Computed values

r²SCAN predicts that an O atom (bonded to 1 Ga and 2 Zn; 2.69 Å from the defect) at interstitial H (charge +1; as a hydroxyl; nearest metals Zn at 2.5 Å, Ga at 2.7 Å, In at 2.8 Å, Zn at 2.9 Å and Zn at 3.0 Å) in low-density a-InGaZnO4 (ρ = 5.53 g/cm³) (remark: such values missed their lab check; a learned potential made the glass) has a quadrupole coupling C_Q of ¹⁷O of 5.16 MHz and a field-gradient asymmetry η of 0.20. LAK on r2SCAN geometries predicts that an O atom (bonded to 3 In and 1 Ga; 3.37 Å from the defect) at interstitial H (charge +1; as a hydroxyl; nearest metals Ga at 2.4 Å, Ga at 2.5 Å, In at 2.5 Å, In at 2.6 Å and Ga at 3.1 Å) in amorphous ternary oxide containing indium and gallium in a mole ratio of 1 to 1 (remark: such values missed their lab check; a learned potential made the glass) has a quadrupole coupling C_Q of ¹⁷O of -2.81 MHz.